First-principles data

trigonal As$_4$B$_3$Bi$_2$Ga$_3$ [P3m1]; LDA; electronic density of states near the Fermi level (within about 0.4 eV) 0.226 states/eV per atom
WCr2PtN [P4/mmm]; TM; electronic density of states near the Fermi level (within about 0.4 eV) 0.781 states/eV per atom; highest spin magnetic moment among all atomic sites 1.773 μ_B
monoclinic MoPt$_3$S$_8$ [C2/m]; SOGGA; electronic density of states near the Fermi level (within about 0.4 eV) 0.319 states/eV per atom
monoclinic BiInPd$_4$Sb$_2$ [Cm], Cm-type ordering; HSE06; electronic density of states near the Fermi level (within about 0.4 eV) 0.349 states/eV per atom
trigonal CGe$_3$Si$_2$ [P3m1], under 4 GPa pressure; GFN1-xTB (tight binding); electronic density of states near the Fermi level (within about 0.4 eV) 0.193 states/eV per atom
monoclinic P$_2$Pd$_8$Sb [C2/m], -0.75% biaxial strain parallel to (100); PBEsol; electronic density of states near the Fermi level (within about 0.4 eV) 0.370 states/eV per atom; strain energy 1.412 meV/atom; mean in-plane stress (negative in compression) -2.090 GPa
trigonal CaHf$_9$Mg$_2$N$_3$ [P$\bar{3}$m1]; SCAN; electronic density of states near the Fermi level (within about 0.4 eV) 0.581 states/eV per atom
tetragonal Al$_5$CoRu$_5$Ta [I$\bar{4}$m2]; r2SCAN; electronic density of states near the Fermi level (within about 0.4 eV) 0.520 states/eV per atom
InB2P3 [P63/m]; HSE06; electronic density of states near the Fermi level (within about 0.4 eV) 0.129 states/eV per atom
V2Sn3Se10 [P-3m1], at 4 GPa; r2SCAN; electronic density of states near the Fermi level (within about 0.4 eV) 0.372 states/eV per atom; spin polarization near E$_F$ 72.87 %; highest spin magnetic moment among all atomic sites 1.567 μ_B
orthorhombic CdPb$_2$SnTe$_4$ [F222]; r2SCAN; electronic density of states near the Fermi level (within about 0.4 eV) 0.060 states/eV per atom; total-energy difference E − E(ordered I4/mmm) -9.137 meV/atom
trigonal FeO$_6$PbTe [P312]; LDA; electronic density of states near the Fermi level (within about 0.4 eV) 0.363 states/eV per atom; spin polarization near E$_F$ -97.64 %; highest spin magnetic moment among all atomic sites 1.608 μ_B